First-principles data

zinc-blende GaAs (F-43m), (Be_Ga + V_Ga) complex, total magnetic moment 3 μB for q = -1 and 2 μB for q = -2, metastable configuration at q = -1 / DD-r2SCAN + one-dimensional multiphonon theory with HSE06 coupling (remark: the spin is unsure; the pair isn't bound at some charges; from an extrapolated curve; near or past the s-wave limit, so it only shows fast capture; such values missed their lab check badly, and real capture can be far faster) / hole capture cross-section σp at room temperature via direct multiphonon emission, defect charge q = -2 before capture: 2.6e-14 cm²
Cl_O defect in amorphous InGaZnO4, O site with Ga–O = 1.83 Å and In–O = 2.11, 2.18, 2.27 Å before defect formation / HSE06 (remark: a learned potential made the glass; not checked against measurements; one site in one model; a lower form of another sort isn't counted) / Fermi level, counted upwards from the conduction band minimum, at which the ion takes two electrons and parts into a neutral O vacancy and a distant ion (charge +1): -0.39 eV
ZB InP, point defect In_P, charge +2, spin 1, about C3v symmetry, nucleus: P with 4 In at 2.54 to 2.55 Å, 8.39 Å from the atom with the most spin, mean of 6 alike / r2SCAN on HSE06 geometries (remark: the ground state is unsure; the isotropic part lacks core polarization) / ³¹P Fermi contact hyperfine constant: 11.6 MHz / axial hyperfine parameter b of phosphorus-31 (with A∥ = a + 2b): 2.66 MHz
cubic diamond (C), point defect Zn_C, charge -1, spin 1/2, about C3v symmetry, nucleus: Zn with 4 C at 1.78 to 1.85 Å, part of the defect, 1.85 Å from the atom with the most spin / DD-PBE0 on HSE06 geometries (remark: the isotropic part lacks core polarization) / isotropic part of the zinc-67 hyperfine coupling: -29.2 MHz / Zn-67 anisotropic HFCC A_dip (A∥ = A_iso + 2A_dip): 27.7 MHz
single Br atom inserted into amorphous Ti35Si22N43, mean across supercells, equilibrium occupancy θ = 0.5 at the most stable site, ideal Br2 gas / r2SCAN (remark: not checked against measurements; a site's energy may be too low, if the glass itself settled; a most stable site has a host atom moved to another place, and a lower one may have been missed; the glass itself settled at a site, which makes this unsure; a learned potential made the glass) / common logarithm of the gas pressure p (bar) at 25 °C: -24.9 / common logarithm of the gas pressure p (bar) at 100 °C: -18.0 / common logarithm of the gas pressure p (bar) at 400 °C: -5.9
m-ZrO2, (Sc_Zr + Ta_Zr) complex, in the q = 0 charge state / r2SCAN (remark: such values missed their lab check) / O 1s initial-state CLS (binding-energy scale, perfect-crystal reference) of one atom at a distance of 1.2 Å from the defect centre: 0.05 eV / O 1s initial-state CLS (binding-energy scale, perfect-crystal reference) of one atom at a distance of 1.4 Å from the defect centre: 0.09 eV / O 1s initial-state CLS (binding-energy scale, perfect-crystal reference) of one atom at a distance of 2.5 Å from the defect centre: 0.52 eV / O 1s initial-state CLS (binding-energy scale, perfect-crystal reference) of one atom at a distance of 2.7 Å from the defect centre: -0.22 eV / O 1s initial-state CLS (binding-energy scale, perfect-crystal reference) of one atom at a distance of 2.8 Å from the defect centre: 0.06 eV / O 1s initial-state CLS (binding-energy scale, perfect-crystal reference) of one atom at a distance of 2.9 Å from the defect centre: -0.25 eV
initially clean Ru(0001) after adsorption of 4.0 I atoms per nm², removal of one surface atom as RuI3(g), 0.76 nm² supercell / RPBE//r2SCAN+rVV10 (remark: not checked against measurements; an upper bound) / energy of removal at the most favourable site found, using surface ligands where any are needed: 8.04 eV
amorphous In-Zn oxide (In:Zn = 2:1), O atom (bonded to 4 In; 3.25 Å from the defect) at interstitial H (charge +1; as a hydroxyl; nearest metals Zn at 2.4 Å, In at 2.6 Å, Zn at 2.8 Å, In at 2.9 Å and In at 2.9 Å) / LAK on r2SCAN geometries (remark: such values missed their lab check; a learned potential made the glass) / ¹⁷O QCC (C_Q): -1.75 MHz
decomposition of SiCl4* to SiCl3* + Cl* over silicon-terminated Mo3Si(110) with preadsorbed fluorine (14.8 atoms/nm²), supercell area of 1.35 nm² / harmonic transition-state theory on rev-vdW-DF2 (remark: this method missed its lab check on clean surfaces' barriers; the layer has a lower arrangement that the search missed; the barrier may be too high, as the path starts above the reactants' lowest state; the surface itself rearranges; the layer rearranges into a higher form than its reference, and a lower one may exist; may include a further rebuilding of the surface; no saddle was found on the path) / log10 of the reactive sticking probability at 300 °C, assuming no blocking by the layer: -20.0
GaEt3 adsorbed on fluorinated bixbyite In2O3(111), with 3.4 bridging F per nm², molecular adsorption, coverage 0.56 nm⁻² / rev-vdW-DF2//r2SCAN+rVV10 (remark: not checked against measurements; at best metastable, as a reacted form is lower in r2SCAN+rVV10) / adsorption energy (negative if bound): -1.02 eV
gaseous C3H8, name: propane / G0W0@ωB97X-D3(BJ)//ωB97X-D3(BJ) / EB of occupied level 1 (numbered from the HOMO, degenerate levels grouped): 12.2 eV / EB of occupied level 2 (numbered from the HOMO, degenerate levels grouped): 12.3 eV / EB of occupied level 3 (numbered from the HOMO, degenerate levels grouped): 13.8 eV / EB of occupied level 4 (numbered from the HOMO, degenerate levels grouped): 14.2 eV / EB of occupied level 5 (numbered from the HOMO, degenerate levels grouped): 15.4 eV / EB of occupied level 6 (numbered from the HOMO, degenerate levels grouped): 16.0 eV
In dopant at the fcc-Cu Σ27[1-10](115) STGB, one solute per 1.00 nm² of boundary area / RPBE (remark: the same calculation in r2SCAN missed its lab check) / lowest segregation energy, referenced to a substitutional site in bulk Cu (negative values favour segregation): -0.54 eV
amorphous ternary oxide containing gallium and zinc in a mole ratio of 1 to 5, O atom (bonded to 1 Ga and 2 Zn at 1.82 to 2.05 Å), melt-quench model no. 5, without defects / r2SCAN with semicore states (remark: such values missed their lab check; a learned potential made the glass) / ¹⁷O QCC (C_Q): 5.43 MHz
V_As near the HfO2/InAs(001) interface (In-terminated InAs), d = 8.1 Å from interface 1 on the InAs side, upper InAs (001) face with cation termination contacting HfO2, 4×In coordination / HSE06 (remark: one site in one model; one charge is only metastable; includes a wider rearrangement of the stack; not converged with the cell's size; this method missed its lab check; includes rebonding) / optical (vertical) defect level for charge -2 → -3, referenced to the valence band edge of InAs: 1.41 eV / Franck-Condon relaxation energy in charge state -3 after the vertical transition from -2: 0.41 eV / optical (vertical) defect level for charge -3 → -2, referenced to the valence band edge of InAs: 0.65 eV / Franck-Condon relaxation energy in charge state -2 after the vertical transition from -3: 0.35 eV / ΔQ (-2/-3): 18.9 amu^½ Å
H2O2-induced oxidation in water of the Al–As linkage in an Al(OH)2(H2O)–AsH2 cluster representing AlAs, 3 extra explicit H2O, [etchant] = 1 M, multistep oxidation pathway / LC-ωPBE-D3(BJ)/SMD//B3LYP-D4 (remark: this method missed its lab check; includes the metal's uptake of water; the metal may hold too few waters) / reactant-complex free energy at 25 °C, referenced to the free reactants: -5.4 kJ mol⁻¹ / ΔG‡(TS1) vs. separated reactants (Al–O formation, 25 °C): 8.8 kJ mol⁻¹ / G_rel of the 1st intermediate (intact bond, new metal-bound group other than H2O, T = 25 °C, referenced to separated reactants): 3.7 kJ mol⁻¹ / Gibbs free energy of TS2 (2 H transfers) relative to the separated reactants at 25 °C: 19.4 kJ mol⁻¹ / relative Gibbs energy ΔG of INT2 (bond uncleaved, incoming non-water group bound to the metal, 25 °C, separated reactants as zero): -2.9 kJ mol⁻¹ / relative Gibbs free energy G_rel of TS3 versus separated reactants, As-O formation, Al-As and O-O bond breaking and H transfer, 25 °C: 69.9 kJ mol⁻¹
hexagonal NbSi2 (P6_222), diffusion of interstitial C, transport along [001], the axis of lowest mobility / RPBE + harmonic transition-state theory on rescaled r2SCAN geometries and vibrations (remark: not checked against measurements) / log10 of the diffusion coefficient in m²/s at 100 °C: -19.8 / log10 of the diffusion coefficient in m²/s at 400 °C: -13.9 / log10 of the diffusion coefficient in m²/s at 800 °C: -11.1 / activation energy for diffusion from the Arrhenius slope at 400 °C: 1.00 eV / base-10 logarithm of the Arrhenius prefactor for diffusion in m²/s at 400 °C: -6.4
monoclinic HfO2 (P2_1/c), (Ca_Hf + H_i) complex, total magnetic moment 1 μB for q = +2 and 0 μB for q = +1 / DD-r2SCAN (remark: the same atoms are lower as another defect; such values missed their lab check) / accepting-mode phonon energy ħΩ for charge state +2, along the +2/+1 configuration coordinate: 26 meV / Franck–Condon shift dFC in charge state +1, from the geometry of charge state +2: 1.38 eV / Huang-Rhys parameter for charge state +1, from the relaxed geometry of charge state +2: 42 / accepting-mode phonon energy ħΩ for charge state +1, along the +2/+1 configuration coordinate: 29 meV / photoluminescence linewidth at 0 K for recombination of a conduction-band electron with the defect in charge state +2: 0.55 eV
amorphous In-Ga-Zn oxide (In:Ga:Zn = 3:2:1), O atom (bonded to 1 Ga and 2 Zn; 3.32 Å from the defect) at an O vacancy (charge 0; the missing O was bonded to 2 In, 1 Ga and 1 Zn; nearest metals Ga at 1.5 Å, In at 2.1 Å, In at 2.6 Å, Zn at 2.9 Å and Zn at 3.0 Å) / LAK on r2SCAN geometries (remark: such values missed their lab check; a learned potential made the glass) / ¹⁷O QCC (C_Q): 4.60 MHz
OH-terminated anatase TiO2(001) (4.7 terminal OH nm⁻²), C atom (bonded to 3 H and O; one of 4 alike) of intact adsorbed Hf(OMe)4, at a coverage of 0.78/nm² / PBEsol ΔSCF on r2SCAN+rVV10 geometries (remark: its lab check passed, but had no case like this; the real surface's full reconstruction is left out) / EB(C 1s) (adsorbate-free surface E_vac = 0, calibrated to one experimental line): 291.67 eV
the gas-phase protolysis HfI4 + CH3SH → Hf(CH3S)I3 + HI / ωB97X-D3(BJ) / entropy of the singlet transition state relative to the separated reactants at 298 K and 1 bar: -150.7 J/(mol K) / ZPVE term in the enthalpy barrier for the singlet channel with respect to infinitely separated reactants: -5.7 kJ mol⁻¹
gaseous NiClBr, name: bromochloronickel / binary-encounter-Bethe (BEB) theory on G0W0 levels//ωB97X-D3(BJ) (remark: not checked against measurements) / total electron-impact ionization cross section at 100 eV: 9.99 Å² / total electron-impact ionization cross section at 200 eV: 8.26 Å² / total electron-impact ionization cross section at 500 eV: 5.14 Å² / total electron-impact ionization cross section at 1000 eV: 3.22 Å²
orthorhombic Si2N2O (Cmc2_1), (Al_Si + B_Si) complex, charge -1, spin 1/2, about C1 symmetry, nucleus: Al with 1 O at 1.71 Å and 3 N at 1.80 to 1.90 Å, part of the defect, 1.9 Å from the atom with the most spin / r2SCAN on HSE06 geometries / local spin population from Voronoi analysis: -0.002 electrons
the reaction H2O2* → OOH* + H* on Mo(110) precovered with 2.7 CH2CHCH2 per nm², 1.12 nm² cell / rev-vdW-DF2 (remark: this method missed its lab check on clean surfaces' barriers; only an estimate, as no saddle converged; a reactant or product has no intact minimum) / ETS relative to the gas-phase reactant: -0.46 eV
amorphous ternary oxide containing indium and zinc in a mole ratio of 1 to 3, Zn atom (bonded to 4 O; 3.52 Å from the defect) at interstitial H (charge -1; as H on metal; nearest metals Zn at 1.6 Å, Zn at 1.7 Å, In at 3.0 Å, Zn at 3.0 Å and In at 3.1 Å) / LAK on r2SCAN geometries (remark: such values missed their lab check; a learned potential made the glass; the structure isn't a minimum in HSE06; usually not the lowest form at this charge; the sign means little, as η is near 1) / electric quadrupole interaction constant C_Q(⁶⁷Zn): -25.6 MHz
CF2 over fluorinated c-Y2O3(111) (bixbyite, 9.3 F per nm²), molecular adsorption, coverage 0.52 nm⁻² / rev-vdW-DF2//r2SCAN+rVV10 (remark: not checked against measurements; one of several forms of this termination; at best metastable, as a reacted form is lower in r2SCAN+rVV10) / adsorption energy (negative if bound): -1.59 eV
amorphous SiOCN with 11 at.% H (Si40O40N18C10H14 model), reaction Si-C + CH3OH → Si-OCH3 + H-C of one molecule with one Si-C bond, attack on one representative Si center with 2 O, 1 N and 1 C neighbors, breaking its 1.86 Å bond to C with 2 H and 2 Si neighbors at 109°, 110° and 112° to that bond / r2SCAN+rVV10 (remark: not checked against measurements; the glass is a bond-switching model) / E(pre-reaction complex) − E(empty glass) − E(free molecule): -0.81 eV
aqueous [Sn(C2H8N2)(OH)]⁺, distorted trigonal pyramidal, singlet, ligand bound by 2 amine N; ligand, in any protonation state: ethylenediamine / ωB97M-V/SMD//B3LYP-D4 with no outer waters / minimum Wiberg bond index between Sn and the ligand's amino N: 0.43 / maximum Wiberg bond index between Sn and ligand amine N: 0.44 / Sn–OH Wiberg bond index: 0.66
reaction Ir(hfac)(CO)2* → Ir(hfac)(CO)* + CO* on Ir(211) precovered with 5.5 CH3 per nm², 1.82 nm² cell, hfac: hexafluoroacetylacetonate / optB88-vdW//rev-vdW-DF2 (remark: the same calculation in rev-vdW-DF2 missed its lab check on clean surfaces' barriers; the saddle has no imaginary mode on a rigid slab) / transition-state energy relative to the adsorbed reactant: 0.00 eV / ETS relative to the gas-phase reactant: -2.71 eV / ΔEa,app (covered − clean), with gas-phase reference states: 1.40 eV
Be-Hf co-doped h-BN-like GaN (4.17% Be, 4.17% Hf of cation sites), constrained to be planar, stress-free, Ga44Be2Hf2N48 SQS supercell, one configuration / PBEsol (remark: not checked against measurements) / lattice constant a: 3.303 Å / c-axis length: 4.739 Å
bare silicon (100) with p(2×2) dimer buckling, one impact of a neutral 25 eV Br atom, θi = 0° from the normal, aim point 0.1 Å off the topmost Si, impact parameter b = 0.10 Å (top Si) and 1.82 Å (Si, 1.4 Å deep), T_slab = 0 K, at peak projectile force F_max / RPBE on r2SCAN geometries (remark: not checked against measurements; one trajectory, not a mean) / potential energy change ΔE_pot from the resting slab and far-off projectile: 5.02 eV
interstitial O atom in the vicinity of the a-Al2O3/a-InGaZnO4 interface, d = 0.5 Å into a-InGaZnO4 (interface 2), coordination 1 O + 1 Zn for charge +2 and 1 Al + 2 In + 1 Zn for charge -2 / HISS (remark: one site in one model; includes a wider rearrangement of the stack; not converged with the cell's size; its depth differs with its charge; the same calculation in HSE06 missed its lab check) / effective electron correlation energy, U_eff, of the defect in charge state -1: -1.11 eV
atomic N adsorbed on bare 4H-SiC(11-20), coverage 0.93 per nm² / RPBE-D3//r2SCAN+rVV10 (remark: the same calculation in r2SCAN+rVV10 missed its lab check; a bond of the surface opens) / adsorption energy (negative if bound): -4.39 eV / ΔE_ads relative to ½ N2(g): 0.67 eV